Simulation summary

GGA-PBEsol run on TiTaVC2 (R3m) finished: cell parameter a = 3.031 Å, lattice parameter c = 21.38 Å, density = 8.895 g/cm³, average nearest-neighbor distance = 2.096 Å